the gas-phase ligand exchange TiF4 + BBr3 → TiBrF3 + BBr2F by ωB97X-D3(BJ) → B-F distance (new bond in the second product) 1.31 Å, B-F Mayer bond order (new bond in the second product) 1.29, Hirshfeld charge on the B in the second product 0.20 e
InH3···BH2F product complex formed by gas-phase ligand exchange between InH2F and BH3, singlet spin state by ωB97X-D3(BJ) → B-F distance (bond that the reaction forms) 1.51 Å, B-F Mayer bond order (bond that the reaction forms) 0.69
InClF2···BCl2F product complex formed by gas-phase ligand exchange between InF3 and BCl3, singlet spin state by ωB97X-D3(BJ) → B-F distance (bond that the reaction forms) 1.50 Å, B-F Mayer bond order (bond that the reaction forms) 0.77
InH2F···BH2F product complex formed by gas-phase ligand exchange between InHF2 and BH3, singlet spin state by ωB97X-D3(BJ) → B-F distance (bond that the reaction forms) 1.51 Å, B-F Mayer bond order (bond that the reaction forms) 0.69